First-principles data

Crystal	Symmetry	Theory	Remark	Surface formation energy [J m-2]
UW₂₃N₄₈(111) surface	C222, orthorhombic	DFT-r2SCAN	may be polar	1.53
Zr₅Tl₆C₄(0001) surface	P3̄m1, trigonal	DFT-r2SCAN	-	0.20